Simulation summary

Within r²SCAN, the neutral point defect Cr_W in cubic WCrMn₄ (F4̄3m) (periodic cell with 24 atoms) is found to have a density of states within about 0.4 eV of the Fermi level of 1.312 states/eV per atom.
The point defect Pb_Ag in monoclinic Ag₂HgSnSe₂Te₂ (C2) (1 of 8 replaced) was studied in BEEF-vdW, where its calculated gap between filled and empty levels equals 0.000 eV.
Within N12, a trigonal InAl₃PAs₃(112̄0) slab (P3m1) (film thickness 4.0 Å) is found to have a calculated smallest direct gap of 2.188 eV.
Within PET-OMat-S (machine-learned potential), TaRh4 (I4/mmm) is found to have a bulk modulus of 231 GPa.
Within PBEsol, a tetragonal LaY₄Ag(110) slab (P4/mmm) (film thickness 10.1 Å) is found to have a calculated band gap of 0.0 eV.
Within HISS+SOC, a (001) film of RhNbO₄ (thickness ≈ 13 Å, indices referred to the ordered cell, Se substituted for the outermost O) is found to have a calculated band gap of 1.2 eV.
a tetragonal CaCuPtGe₂(100) slab (I4̄m2) (film thickness 4.2 Å) was studied in PBEsol, where its work function equals 3.9 eV.
The neutral point defect Va_Rb in tetragonal Rb₂VF₄ (I4/mmm) (periodic cell with 28 atoms) was studied in r²SCAN (remark: doubtful), where its net spin moment of the cell equals 0.126 μB and its largest spin moment on one atom equals 2.235 μB.
The point defect Fe_Rh in tetragonal NbRhNi₈Al₂ (P4/mmm) (1 of 4 replaced) was studied in PBEsol, where its density of states within about 0.4 eV of the Fermi level equals 0.899 states/eV per atom, its spin polarisation near the Fermi level equals -10.68 %, its net spin moment of the cell equals 3.543 μB and its largest spin moment on one atom equals 1.138 μB.
Pd3Pt3Pb14 (R3m) was studied in PET-OMAD-S (machine-learned potential), where its volume equals 25 Å³/atom.
A neutral H vacancy (6-fold site) in Rb3PtH5 (P4/mbm) (36-atom cell) was studied in vdW-DF-cx, where its net spin moment of the cell equals 1 μB and its largest spin moment on one atom equals 0.132 μB.
The point defect Te_Bi (8-fold site) in monoclinic RuBi₂O₆ (C2/m) (1 of 8 replaced) was studied in r²SCAN, where its lattice constant a equals 15.81 Å, its lattice constant b equals 3.773 Å, its lattice constant c equals 8.040 Å, its mean distance from the doped site to its 8 nearest neighbours equals 2.447 Å and its change in volume per atom equals -0.517 %.
Rh3Co4Ti (Pmm2) was studied in r²SCAN (remark: doubtful), where its net moment equals 0.9 μB/atom.
Within r²SCAN, orthorhombic Ti₇Rh (Immm) is found to have a lattice constant a of 3.090 Å, a lattice constant b of 4.532 Å, a lattice constant c of 18.87 Å, a density of 5.506 g/cm³, a mean distance to the nearest neighbour of 2.706 Å and a shortest distance between two atoms of 2.590 Å.
Within HISS, a cubic Ra₂LuMoO₆(110) slab (Fm3̄m) (film thickness 5.9 Å) is found to have a density of states within about 0.2 eV of the Fermi level of 0.505 states/eV per atom.
The point defect Ca_V in A15 V₃Co (1 of 24 replaced) was studied in r²SCAN, where its lattice constant a equals 4.654 Å, its mean distance from the doped site to its 14 nearest neighbours equals 2.789 Å and its change in volume per atom equals 2.530 %.
Within r²SCAN, the point defect Ag_Pd (site 4 of 4) in tetragonal Zr₂Pd₉Zn (P4/mmm) (1 of 36 replaced) is found to have a density of states within about 0.4 eV of the Fermi level of 0.415 states/eV per atom.
triclinic Rb₂Li₂SiO₄ (P1̄) was studied in PBEsol, where its volume equals 14 Å³/atom.
Within r²SCAN, CaGa2SnO6 (R-3) is found to have a static permittivity of 10.
Within WC, the point defect Au_Cd in monoclinic CdZn₃S₂Se₂ (Cm) (1 of 4 replaced) (remark: doubtful: it includes the strain energy of another functional's geometry) is found to have a substitution energy of 2.4 eV.
Within SOGGA11, RbCuCl3 (C2/c) is found to have a largest spin moment on one atom of 0.543 μB.
The neutral point defect Vac_Zr (site 1 of 2) in monoclinic Hf₄Zr₃N₇ (C2/m) (periodic cell with 42 atoms) was studied in HSE06, where its density of states within about 0.4 eV of the Fermi level equals 0.244 states/eV per atom.
a tetragonal MnAu₃(100) slab (I4/mmm) (film thickness 6.0 Å) was studied in BEEF-vdW, where its work function equals 5.0 eV.
The (10-10) surface of Sc3NiAl3Si2 (P-62m) (5.7 Å film) was studied in HISS, where its work function equals 3.8 eV.